Computed values

According to LAK, Ga4Al3As7 (space group R3m) (R3m order with 43% unlike pairs) (remark: doubtful: it includes the strain energy of another functional's geometry) has an energy relative to the R3m order with 14% unlike pairs of 0.844 meV/atom.

At the PBE level, Al4Ga3As7 (space group R3m) (R3m order with 29% unlike pairs) shows an energy relative to the R3m order with 14% unlike pairs of 0.728 meV/atom.